Computed values

[r²SCAN] Al1 Au2 Eu1 Ga1 (P4/nmm): Eu 5d orbital occupancy per atom = 1.7, occupied Eu 5d band center relative to the Fermi level = -3.01 eV, Eu 4f orbital occupancy per atom = 6.8, occupied Eu 4f band center relative to the Fermi level = -0.33 eV, Au 5d orbital occupancy per atom = 9.5, occupied Au 5d band center relative to the Fermi level = -5.24 eV
[r²SCAN] Ga1 Nb1 Ru2 (P4/mmm): electronic DOS at the Fermi energy = 0.37 per eV per atom
[r²SCAN] B6 Cr1 V2 (P6/mmm): net magnetization = 0.25 T, spin polarization at EF = 11 %
[r²SCAN] Zr2IrSi (P21/m): Vzz at the Si nucleus = 1.50 ×10²¹ V/m², asymmetry parameter of the electric field gradient at Si = 0.71